Calculated properties

low-density a-InGaZnO₄ (ρ = 5.53 g/cm³), In atom (bonded to 6 O; 2.64 Å from the defect) at interstitial H (charge +1; as a hydroxyl; nearest metals Zn at 2.4 Å, In at 2.6 Å, In at 2.7 Å, Ga at 2.9 Å and In at 3.4 Å) / r2SCAN meta-GGA (remark: not checked against measurements; a learned potential made the glass; includes a lasting rearrangement of the glass; without the cell's charged background, about 0.2 eV higher per unit of positive charge; with the core hole its sign may differ) / initial-state In 1s binding-energy shift (relative to its element's mean in the defect-free film) 0.07 eV / initial-state In 1s binding-energy shift (relative to the same atom without the defect) -0.06 eV